crystal  space group  method  result
Pt8Ga  I4/mmm  r2SCAN  density 19.90 g/cm³; energy above competing phases 8 meV/atom; cohesive energy 5.55 eV/atom; states at Fermi level 1.00 per eV per atom
CaSnBr4  C2/m  rev-vdW-DF2  density 3.99 g/cm³; energy above competing phases 10 meV/atom
YSc2N3  P-3m1  r2SCAN  density 4.91 g/cm³; energy above competing phases 55 meV/atom; cohesive energy 6.47 eV/atom
Hf4Ir2In5  Pbam  r2SCAN  density 12.22 g/cm³; energy above competing phases 46 meV/atom; cohesive energy 5.25 eV/atom; states at Fermi level 0.33 per eV per atom
HgSnSe  P2_1/m  r2SCAN+rVV10  density 7.74 g/cm³; energy above competing phases 72 meV/atom; cohesive energy 2.53 eV/atom; states at Fermi level 0.10 per eV per atom
Hf4C3P  R-3m  r2SCAN  density 11.77 g/cm³; energy above competing phases 21 meV/atom; cohesive energy 7.61 eV/atom; states at Fermi level 0.13 per eV per atom
CoNbO4  I4_1md  r2SCAN  density 5.85 g/cm³; energy above competing phases 68 meV/atom; cohesive energy 5.92 eV/atom
Pd4GeSb  Pnma  r2SCAN+rVV10  density 10.68 g/cm³; energy above competing phases 13 meV/atom; cohesive energy 4.59 eV/atom; states at Fermi level 0.31 per eV per atom